Task: estimate the DD-PBE0 on HSE06 geometries result for Fe on Ga's site next to Ge on Ga's site in wurtzite GaN (P63mc) (charge +1, spin 5/2, about Cs symmetry, nucleus: N with 3 Ga at 1.94 to 1.95 Å and 1 Fe at 1.95 Å, 1.95 Å from the atom with the most spin, mean of 2 alike).
Answer: isotropic ¹⁴N hyperfine coupling a 4.69 MHz, axial ¹⁴N hyperfine coupling b (A∥ = a + 2b) 1.04 MHz, quadrupole coupling eQVzz/h of ¹⁴N -0.75 MHz and net spin on the atom (in its Voronoi cell) 0.183 electrons

Q: What does HSE06 give for a Hf-on-Al substitution next to a Mg-on-Al substitution (Hf_Al–Mg_Al) in w-aluminum nitride (charge +1, spin 1/2, about Cs symmetry, nucleus: N with 4 Al at 1.89 to 1.90 Å, 2.89 Å from the atom with the most spin)?
A: The isotropic ¹⁴N hyperfine coupling a is 2.60 MHz, the axial ¹⁴N hyperfine coupling b (A∥ = a + 2b) is 3.48 MHz, the quadrupole coupling eQVzz/h of ¹⁴N is 0.43 MHz, the field-gradient asymmetry η is 0.07, the net spin on the atom (in its Voronoi cell) is 0.062 electrons and the net s spin on the atom (in its PAW sphere) is 0.002 electrons.